Computed values

compound, space group, case, functional, remark, result
YGe2NbO8, I-4, -, DFT (r2SCAN), -, hole effective mass (harmonic mean over directions) 1.634 m_e
CsAg2TlCl4, P2/m, -, DFT (LDA), doubtful: it relaxed to a cell whose proportions differ from the given one's by over 8%, hole effective mass (harmonic mean over directions) 0.608 m_e
NaBaTeF, P4/nmm, -, optB88-vdW, doubtful, hole effective mass (harmonic mean over directions) 0.756 m_e
KTlIn2Cl4, P2/m, -, r²SCAN+rVV10, doubtful, hole effective mass (harmonic mean over directions) 0.384 m_e
CdMg6S7, R3m, -, OFR2, -, hole effective mass (harmonic mean over directions) 0.666 m_e
Ba3GeS4O, R3m, -, r²SCAN+D3(BJ), doubtful, hole effective mass (harmonic mean over directions) 1.584 m_e
PbZn3S4, I-42m, -, TASK, -, hole effective mass (harmonic mean over directions) 1.017 m_e
LuInSe2, R3m, -, rVV10, -, hole effective mass (harmonic mean over directions) 0.215 m_e
Cu2SiS2Te, Imm2, -, DFT (PBEsol), -, hole effective mass (harmonic mean over directions) 0.292 m_e; Voigt–Reuss–Hill shear modulus 34.43 GPa; polycrystalline Young's modulus (Hill) 90.33 GPa; Poisson's ratio (Voigt–Reuss–Hill average) 0.312; longitudinal wave speed cL in a polycrystal 5.071 km s⁻¹
Bi2OSe2, Cmc21, -, vdW-DF2, -, hole effective mass (harmonic mean over directions) 0.800 m_e
TiSn3S8, P2/m, -, r²SCAN+rVV10, -, hole effective mass (harmonic mean over directions) 0.885 m_e; Voigt–Reuss–Hill shear modulus 22.45 GPa; polycrystalline Young's modulus (Hill) 55.73 GPa; Poisson's ratio (Voigt–Reuss–Hill average) 0.241
Sn2PbSiO8, C2/m, -, DFT (r2SCAN), -, hole effective mass (harmonic mean over directions) 1.617 m_e; Voigt–Reuss–Hill shear modulus 101.0 GPa; polycrystalline Young's modulus (Hill) 259.5 GPa; Poisson's ratio (Voigt–Reuss–Hill average) 0.285; longitudinal wave speed cL in a polycrystal 6.760 km s⁻¹; transverse sound velocity vt of the polycrystalline aggregate 3.706 km s⁻¹
GePb2SiC3Sn, P1, -, HSEsol, -, hole effective mass (harmonic mean over directions) 0.241 m_e; excess enthalpy over a mechanical mixture of Cm GeSi3C3Sn and Cm GePb3C3Sn -4.829 meV atom⁻¹
LaCoPoO6, P312, -, DFT (PBEsol), doubtful, hole effective mass (harmonic mean over directions) 2.705 m_e
Ge3CO8, C2, -, MS-PBEl, doubtful, hole effective mass (harmonic mean over directions) 5.221 m_e
Li2TiCl6, R-3, -, r²SCAN+D3(BJ)-ATM, -, hole effective mass (harmonic mean over directions) 1.484 m_e
KRhO2, Fd-3m, -, DFT (PBEsol), doubtful, hole effective mass (harmonic mean over directions) 4.543 m_e
SrCaAuSb, F-43m, -, rSCAN, -, hole effective mass (harmonic mean over directions) 0.119 m_e
ordered In1.5Ga0.5STe2, P1, -, DFT (r2SCAN), -, hole effective mass (harmonic mean over directions) 0.442 m_e; highest Gamma-point phonon wavenumber of the calculated cell 364.4 cm-1; excess enthalpy over a mechanical mixture of Cc Ga2STe2 and Cc In2STe2 2.092 meV atom⁻¹
Mg5ZnTeS2Se3, P1, -, DFT (PBEsol), -, hole effective mass (harmonic mean over directions) 0.598 m_e; Voigt–Reuss–Hill shear modulus 16.17 GPa; polycrystalline Young's modulus (Hill) 43.78 GPa; highest Gamma-point phonon wavenumber of the calculated cell 324.7 cm-1; excess enthalpy over a mechanical mixture of R3 Mg5ZnS3Se3 and R3 Mg5ZnTe3Se3 0.340 meV atom⁻¹; Poisson's ratio (Voigt–Reuss–Hill average) 0.354
HgIn2SeTe3, P1, -, optPBE-vdW, -, hole effective mass (harmonic mean over directions) 0.133 m_e
Y3Sc2GaN6, P3m1, -, DFT (PBEsol), doubtful: the gap is so narrow that the bands may be inverted, hole effective mass (harmonic mean over directions) 0.557 m_e
NaCaLaBr6, P3, -, DFT (PBEsol), doubtful, hole effective mass (harmonic mean over directions) 0.835 m_e
CaAuH3, R3m, -, DFT (r2SCAN), -, hole effective mass (harmonic mean over directions) 0.647 m_e
Ca2LaTaSe6, R-3, -, DFT (r2SCAN), -, hole effective mass (harmonic mean over directions) 0.348 m_e
MgIn2SeSTe2, P1, -, DFT (r2SCAN), doubtful, hole effective mass (harmonic mean over directions) 0.343 m_e
BiSO, I4/mmm, -, SG4, doubtful: the gap is so narrow that the bands may be inverted, hole effective mass (harmonic mean over directions) 0.259 m_e
Hf3TeSe8, R-3m, -, r²SCAN-L, -, hole effective mass (harmonic mean over directions) 0.710 m_e
Zr2Pt2GaP, I-42d, -, DFT (PBEsol), -, hole effective mass (harmonic mean over directions) 0.686 m_e; Voigt–Reuss–Hill shear modulus 55.94 GPa; polycrystalline Young's modulus (Hill) 150.0 GPa; elastic modulus C11 214.3 GPa; elastic modulus C12 127.5 GPa
SrInGaSnO6, R3, -, r²SCAN+D3(BJ)-ATM, doubtful, hole effective mass (harmonic mean over directions) 2.959 m_e
BeCu2SiTe4, I-4, -, DFT (PBEsol), -, hole effective mass (harmonic mean over directions) 0.197 m_e; Voigt–Reuss–Hill shear modulus 31.61 GPa; polycrystalline Young's modulus (Hill) 81.07 GPa; elastic modulus C11 90.85 GPa; elastic modulus C12 47.91 GPa
ordered Mo0.5W0.5Te2, P-6m2, 1 + 1 superlattice, rVV10, doubtful, hole effective mass (harmonic mean over directions) 1.377 m_e